Simulation summary

Within r²SCAN, FeRhCu2 [No. 119] is found to have a shear elastic modulus of 69.4 GPa, a Young's modulus of 185 GPa, a Poisson's ratio of 0.34, a mass density of 9.59 g/cm3, a bulk modulus of 188 GPa and a universal anisotropy index A^U of 1.5. CaInGaO4 [No. 63] was studied in r²SCAN, where its electric field gradient Vzz at Ca equals 1.41 ×10²¹ V/m², its (Vxx − Vyy)/Vzz at the Ca site equals 0.57, its unsigned quadrupole coupling constant (QCC) of Ca equals 1.39 MHz, its highest ν_NQR(Ca) equals 0.288 MHz, its electric field gradient Vzz at In equals 13.8 ×10²¹ V/m² and its (Vxx − Vyy)/Vzz at the In site equals 0.62.